First-principles data

[HSE06] SnGe13 (P1): density of states within about 0.4 eV of the Fermi level = 0.010 states/eV per atom
[r2SCAN] LaHf2Pd9 (P4/mmm), neutral La-on-Pd antisite (site 3 of 4), 24-atom cell: mean outward shift of the defect site's first shell of neighbours = 0.085 Å, largest shift of a host atom = 0.151 Å
[r2SCAN+SOC] tetragonal ordered InAs0.25Sb0.75 (I-42m), neutral Sb-on-As antisite (SbAs), 32-atom cell, from the pure elements (remark: doubtful: it includes the strain energy of another functional's geometry): defect formation energy = 0.29 eV
[r2SCAN] monoclinic BaIn2As2 (P2/m), Se substitutional on As (SeAs) (site 2 of 4), 1 in 16: lattice constant a = 10.35 Å, lattice constant b = 4.381 Å, lattice constant c = 13.43 Å, mean distance from the doped site to its 3 nearest neighbours = 2.837 Å, change in volume per atom = 0.750 %